Simulation summary

compound; symmetry; theory; remark; net spin moment [μ_B/atom]; measured
Ba7MgNb16O48; #42; r²SCANh; -; 0.00; -
Pb3Te4; #166; r²SCAN+rVV10; -; 0.00; -
PtScSi; #62; DFT-PBEsol; -; 0.00; -
Co5GeMn6; #44; DFT-r2SCAN; -; 1.58; -
NbPbTe6; #12; r²SCAN+rVV10; -; 0.00; -
Fe3Li4Ni3O16Sn2; #8; r²SCAN+U; -; 0.43; -
AuBi2La; #129; r²SCAN+rVV10; -; 0.00; -
Cu7Lu24O48V; #1; r²SCAN+U; the magnetic order is undecided; 0.03; -
Na5Np3O12; #189; DFT-r2SCAN; the magnetic order is undecided; 0.00; -
Nowotny–Juza AsLiMg; -; r²SCAN+rVV10; -; 0.00; -
chalcopyrite As2BeSi; #122; rev-vdW-DF2; -; 0.00; -
Cd4ZnS5; I-4; DFT-r2SCAN; -; 0.00; -
Al5Pd2Zr; #139; DFT-r2SCAN; -; 0.00; -
Sc3Si5; P-62m; DFT-PBEsol; -; 0.00; -
HgRuTi4; #123; DFT-r2SCAN; the magnetic order is undecided; 0.00; -
GeO8P2Sr; #12; r²SCAN+rVV10; -; 0.00; -
Heusler AlCo2Nb; #225; DFT-r2SCAN; -; 0.50; saturation moment per atom 0.338 μB (at 4.2 or 5 K)
MnZrI6; P-31c; r²SCAN+rVV10; -; 0.00; -
AsAuI; #63; r²SCAN+rVV10; -; 0.00; -
Nd3NS3; Pnma; DFT-HSE06; 4f moments left out; 0.00; -
HoP; #225; r²SCAN+rVV10; 4f moments left out; 0.00; -
SnGe23O48; C2; r²SCANh; -; 0.00; -
YCu4Zn8; I4/mmm; DFT-r2SCAN; -; 0.00; -
FeNb4Si; #124; r²SCAN+rVV10; -; 0.00; -
CuKS3Th; #63; DFT-HSE06; -; 0.00; -
rhombohedral BaCN2; -; DFT-HSE06; -; 0.00; -
Nb6OsPd; I4/mmm; DFT-r2SCAN; -; 0.00; -
HfZrMo4; F-43m; DFT-r2SCAN; -; 0.00; -
Fe(CH6N4S)2(SCN)2; #2; r²SCAN+rVV10; -; 0.00; -
Sr3In2O6; I4/mmm; DFT-HSE06; -; 0.00; -
O5VY2; #62; DFT-HSE06; -; 0.00; -
Y3Pd; Pnma; r²SCAN+rVV10; -; 0.17; -